First-principles data

crystal	space group	functional	distance to the next valence band [eV]
RbGaBiH	P3m1	r²SCAN+rVV10	0.00
MgHgO2	R-3m	r2SCAN	0.00
KLa2AgS4	Cmcm	r²SCAN+rVV10	0.03
Rb2Pb3Cl8	C2/m	r²SCAN+rVV10	0.00